PBEsol predicts that monoclinic Ca₂Ag₃Au₅P₄ [Pm, #6] has a density of states within about 0.4 eV of the Fermi level of 0.197 states/eV per atom. optB88-vdW gives a (112̄0)-oriented surface of rhombohedral PtAuAg₂ [R3̄m, #166] (7.0 Å film) a work function of 4.58 eV. PBEsol gives orthorhombic Ti₁₂C₃ON₂ [Cmm2, #35] a density of states within about 0.4 eV of the Fermi level of 0.556 states/eV per atom, a shear modulus (Hill average) of 124.2 GPa, a Young's modulus (Hill average) of 310.1 GPa, a highest zone-centre vibration of the computed cell of 703.1 cm⁻¹, a Poisson's ratio (Hill average) of 0.248 and a longitudinal speed of sound in a polycrystal of 8.728 km/s. PBEsol predicts that a neutral missing ruthenium atom (next to 4 Rh and 8 Ru) in tetragonal Ru₂RhPt [P4mm, #99] (32-atom cell) has a density of states within about 0.4 eV of the Fermi level of 1.147 states/eV per atom. HSE06 gives a cadmium substitutional on niobium in tetragonal niobium monoarsenide [I4₁md, #109] (1 in 18) (remark: doubtful) a substitution energy of 3.89 eV. r2SCAN+rVV10 predicts that V2WSi6 [C222] (remark: doubtful: it includes the strain energy of another functional's geometry) has a formation energy of -0.42 eV/atom. HSE06 gives a (001)-oriented surface of monoclinic V₂W₅ [C2/m, #12] (20.6 Å film) a work function of 3.87 eV. PBEsol gives monoclinic BaNpP₂O₈ [C2/c, #15] a largest spin moment on one atom of 2.640 μB. PET-OMAD-S+D3(BJ) (machine-learned potential) predicts that TiSn3S8 [P2/m] (remark: doubtful: it relaxed to a cell whose proportions differ from the given one's by over 8%) has a volume of 20.1 Å³/atom. MGGAC predicts that a (101̄0)-oriented surface of hexagonal MgLaRu [P6̄2m, #189] (12.5 Å film) has a density of states within about 0.2 eV of the Fermi level of 0.516 states/eV per atom. PBEsol gives a (112̄0)-oriented surface of rhombohedral NiGeO₃ [R3̄, #148] (9.9 Å film) a largest spin moment on one atom of 1.575 μB. PET-OMAD-S (machine-learned potential) predicts that Mg12S10TeSe [C2] has a bulk modulus of 53 GPa.